Calculated properties

- MgFeRhPd (F-43m): r2SCAN electrons per atom (filled shells, Fe 3d) 6.4, band centre from the Fermi level (filled shells, Fe 3d) -4.04 eV, electrons per atom (filled shells, Rh 4d) 8.7, band centre from the Fermi level (filled shells, Rh 4d) -2.68 eV, electrons per atom (filled shells, Pd 4d) 9.5, band centre from the Fermi level (filled shells, Pd 4d) -3.74 eV
- tetragonal HgZnGeS4 (I-4, no. 82): r2SCAN electrons per atom (filled shells, Ge 4p) 2.2, electrons per atom (filled shells, S 3p) 4.8, band centre from the valence band top (filled shells, S 3p) -2.57 eV
- trigonal HgHfS2 (mercury hafnium sulfide) (P3m1, no. 156): r2SCAN+rVV10 electrons per atom (filled shells, Hg 5d) 10, band centre from the valence band top (filled shells, Hg 5d) -5.26 eV, electrons per atom (filled shells, Hf 5d) 2.6, electrons per atom (filled shells, S 3p) 4.6, band centre from the valence band top (filled shells, S 3p) -3.67 eV
- tetragonal ordered CaMg0.5Zn3.5 (P-4m2, no. 115): r2SCAN electrons per atom (filled shells, Zn 3d) 10, band centre from the Fermi level (filled shells, Zn 3d) -7.45 eV
- LaPd2Cu (R-3m): r2SCAN electrons per atom (filled shells, Cu 3d) 9.7, band centre from the Fermi level (filled shells, Cu 3d) -2.46 eV
- CdAs2 (P21/c): r2SCAN+rVV10 electrons per atom (filled shells, Cd 4d) 10, band centre from the valence band top (filled shells, Cd 4d) -8.92 eV, electrons per atom (filled shells, As 4s) 1.7, band centre from the valence band top (filled shells, As 4s) -11.22 eV, electrons per atom (filled shells, As 4p) 3.7, band centre from the valence band top (filled shells, As 4p) -3.31 eV
- tetragonal Nb-Ni-Au-Al compound NbNiAuAl (P4mm, no. 99): r2SCAN electrons per atom (filled shells, Al 3p) 2.5, band centre from the Fermi level (filled shells, Al 3p) -4.66 eV
- monoclinic La2GaGe2 (lanthanum gallium germanide) (C2/m, no. 12): r2SCAN electrons per atom (filled shells, Ga 4p) 2.0, band centre from the Fermi level (filled shells, Ga 4p) -3.14 eV, electrons per atom (filled shells, Ge 4s) 1.3, band centre from the Fermi level (filled shells, Ge 4s) -8.50 eV, electrons per atom (filled shells, Ge 4p) 2.8, band centre from the Fermi level (filled shells, Ge 4p) -2.45 eV
- cubic CrSbSe (P213, no. 198): r2SCAN electrons per atom (filled shells, Cr 3d) 4.8, band centre from the valence band top (filled shells, Cr 3d) -1.74 eV, electrons per atom (filled shells, Sb 5s) 1.7, band centre from the valence band top (filled shells, Sb 5s) -8.67 eV, electrons per atom (filled shells, Sb 5p) 3.3, band centre from the valence band top (filled shells, Sb 5p) -2.22 eV
- tetragonal LaScP (lanthanum scandium phosphide) (P4/nmm, no. 129): r2SCAN electrons per atom (filled shells, P 3p) 3.9, band centre from the Fermi level (filled shells, P 3p) -3.32 eV
- rhombohedral Cs3K3SrI8 (cesium potassium strontium iodide) (R-3m, no. 166): r2SCAN+rVV10 electrons per atom (filled shells, Cs 5p) 6.0, band centre from the valence band top (filled shells, Cs 5p) -6.96 eV, electrons per atom (filled shells, K 3p) 6.0, band centre from the valence band top (filled shells, K 3p) -12.23 eV, electrons per atom (filled shells, I 5p) 5.8, band centre from the valence band top (filled shells, I 5p) -0.54 eV
- Cr4ZnAlC2 (P-6m2): r2SCAN electrons per atom (filled shells, Cr 3d) 5.1, band centre from the Fermi level (filled shells, Cr 3d) -2.57 eV, electrons per atom (filled shells, Zn 3d) 10, band centre from the Fermi level (filled shells, Zn 3d) -7.25 eV, electrons per atom (filled shells, Al 3p) 2.2, band centre from the Fermi level (filled shells, Al 3p) -3.77 eV